{"formula": "B₃N₂P", "sg": "P3m1", "xc": "DFT-PBEsol", "K0 [GPa]": 253}
{"formula": "Al₄P₃As", "sg": "I-42m", "xc": "PET-OMat-S (machine-learned potential)", "K0 [GPa]": 79}